Q: What does TPSSh give for GeInSbSe in P3m1?
A: The calculated band gap is 0.65 eV.